Calculated properties

r²SCAN predicts that orthorhombic Mg<sub>2</sub>Zn<sub>2</sub>SSe<sub>3</sub> (space group No. 25) has a ΔE<sub>f</sub> of -1.2 eV/atom. PBEsol predicts that trigonal Re<sub>3</sub>Se<sub>4</sub>Te<sub>2</sub> (space group No. 164) has a net magnetic moment μ of 0.3 μB/atom. PET-OMAD-S (machine-learned potential) predicts that monoclinic PbMg<sub>4</sub>TeS<sub>2</sub>Se<sub>2</sub> (space group No. 8) has a B<sub>0</sub> of 53 GPa. rVV10 gives monoclinic Ir<sub>2</sub>RhP<sub>3</sub>I<sub>5</sub>Cl (space group No. 8) a B<sub>0</sub> of 42 GPa. r²SCAN predicts that tetragonal Au<sub>2</sub>ZnSiTe<sub>4</sub> (space group No. 82) has a lowest zone-center optical phonon frequency (negative if imaginary) of 16.92 cm⁻¹. BEEF-vdW predicts that TaV3Pt4Al4 (space group P-43m) has a VRH shear modulus G of 60.91 GPa, a polycrystalline Young's modulus (Hill) of 161.5 GPa, a highest Γ-point phonon frequency of the simulation cell of 327.6 cm⁻¹, an E<sub>mix</sub> (ref. TaPtAl and VPtAl, both F-43m) of 9.632 meV per atom, a ν<sub>VRH</sub> of 0.326 and a longitudinal wave speed c<sub>L</sub> in a polycrystal of 4.950 km/s. r2SCAN+D3(BJ)-ATM gives rhombohedral CsAcSe<sub>2</sub> (space group No. 166) an average electronic part of the relative permittivity of 4.503, a directionally averaged long-wavelength refractive index of 2.122 and a refractive index difference n<sub>e</sub> − n<sub>o</sub> of -0.165. r²SCAN gives triclinic Cu<sub>2</sub>InScSe<sub>3</sub>S (space group No. 1) (remark: doubtful) a directional harmonic mean hole mass ⟨1/m<sub>h</sub>*⟩⁻¹ of 1.892 m_e.